HfO<sub>2</sub> (space group P2<sub>1</sub>/c), baddeleyite structure, a < b < c, β = 100°, (011)[100] shear, all other stress components relaxed | DFT-r2SCAN | minimum optical phonon frequency at Γ (11.4% shear strain, imaginary shown as negative): 3.26 THz